Simulation summary

SrLa4Co2 (P-1) was studied in r²SCAN, where its nearest neighbours (La–Co) equals 2.51 Å and its nearest neighbours (Sr–La) equals 3.90 Å. Within r²SCAN, TiRh4Zn2Si (#123) is found to have a nearest neighbours (Rh–Si) of 2.54 Å, a nearest neighbours (Rh–Zn) of 2.54 Å and a nearest neighbours (Ti–Rh) of 2.63 Å. Sr12Sn4N3 (#123) was studied in r²SCAN, where its nearest neighbours (Sr–N) equals 2.40 Å and its nearest neighbours (Sr–Sn) equals 3.60 Å. Within r²SCAN, Ca2ZnIn (#123) is found to have a nearest neighbours (Ca–In) of 3.26 Å and a nearest neighbours (Ca–Zn) of 3.26 Å. Within r²SCAN, Ti5NbGa4 (#123) is found to have a nearest neighbours (Ti–Ga) of 2.74 Å and a nearest neighbours (Ti–Nb) of 2.82 Å. Within r²SCAN, ZrZn2Sn (#123) is found to have a nearest neighbours (Zn–Zn) of 2.95 Å and a nearest neighbours (Zr–Sn) of 2.95 Å. Within r²SCAN, Ba3CaMg (Pm-3m) is found to have a nearest neighbours (Ba–Mg) of 3.88 Å, a nearest neighbours (Ba–Ca) of 4.11 Å and a nearest neighbours (Ba–Ba) of 4.20 Å. Within r²SCAN, NiTiSnS3 (P21/m) is found to have a nearest neighbours (Ni–S) of 2.20 Å, a nearest neighbours (Ti–S) of 2.38 Å and a nearest neighbours (Ni–Sn) of 2.78 Å. Within r2SCAN+rVV10, BaCaMnTe3 (#63) is found to have a nearest neighbours (Mn–Te) of 2.70 Å, a nearest neighbours (Ca–Te) of 3.12 Å and a nearest neighbours (Ba–Te) of 3.52 Å. SrCu2Sn2 (P4/nmm) was studied in r²SCAN, where its nearest neighbours (Cu–Sn) equals 2.61 Å and its nearest neighbours (Sr–Cu) equals 3.44 Å. Cs2CeScSe4 (#164) was studied in r2SCAN+rVV10, where its nearest neighbours (Sc–Se) equals 2.80 Å, its nearest neighbours (Ce–Se) equals 2.96 Å and its nearest neighbours (Cs–Se) equals 3.55 Å. Within r2SCAN+rVV10, CsNaSe3 (#36) is found to have a nearest neighbours (Se–Se) of 2.38 Å, a nearest neighbours (Na–Se) of 2.99 Å and a nearest neighbours (Cs–Se) of 3.50 Å. Ca4GaSn (C2/c) was studied in r²SCAN, where its nearest neighbours (Ca–Ga) equals 3.06 Å and its nearest neighbours (Ca–Sn) equals 3.26 Å. Within r²SCAN, MoFeB2 (Amm2) is found to have a nearest neighbours (B–B) of 1.82 Å, a nearest neighbours (Fe–B) of 2.22 Å and a nearest neighbours (Mo–B) of 2.27 Å. Within r²SCAN, Na2HfGeSe4 (P2/m) is found to have a nearest neighbours (Hf–Se) of 2.66 Å, a nearest neighbours (Ge–Se) of 2.78 Å and a nearest neighbours (Na–Se) of 2.94 Å. Within r²SCAN, NaEuPS4 (P21/m) is found to have a nearest neighbours (P–S) of 2.02 Å, a nearest neighbours (Na–S) of 2.93 Å and a nearest neighbours (Eu–S) of 2.95 Å. Within r²SCAN, ordered Cr2Sn0.5Ge0.5N (#187) is found to have a nearest neighbours (Cr–N) of 1.99 Å, a nearest neighbours (Cr–Ge) of 2.63 Å and a nearest neighbours (Cr–Sn) of 2.86 Å. Within r²SCAN, BaLaRh2In4 (#38) is found to have a nearest neighbours (La–Rh) of 2.64 Å, a nearest neighbours (Ba–Rh) of 2.81 Å and a nearest neighbours (Rh–In) of 2.81 Å. Rh2Ir2Cu (#164) was studied in r²SCAN, where its nearest neighbours (Rh–Cu) equals 2.62 Å and its nearest neighbours (Rh–Ir) equals 2.69 Å. Sr5Ag2Ga (#140) was studied in r²SCAN, where its nearest neighbours (Ag–Ag) equals 2.81 Å, its nearest neighbours (Sr–Ag) equals 3.39 Å and its nearest neighbours (Sr–Ga) equals 3.54 Å. Within r2SCAN+rVV10, In2AlAsSe3 (#8) is found to have a nearest neighbours (Al–Se) of 2.32 Å, a nearest neighbours (Al–As) of 2.47 Å and a nearest neighbours (In–Se) of 2.52 Å. YMnCrO5 (#14) was studied in r2SCAN+U, where its nearest neighbours (Cr–O) equals 1.84 Å, its nearest neighbours (Mn–O) equals 1.90 Å and its nearest neighbours (Y–O) equals 2.31 Å. Y2SnF8 (C2/m) was studied in r²SCAN, where its nearest neighbours (Y–F) equals 2.25 Å and its nearest neighbours (Sn–F) equals 2.51 Å. Hf4ZrPd (P4/mmm) was studied in r²SCAN, where its nearest neighbours (Hf–Pd) equals 2.88 Å, its nearest neighbours (Hf–Hf) equals 3.08 Å and its nearest neighbours (Zr–Zr) equals 3.18 Å.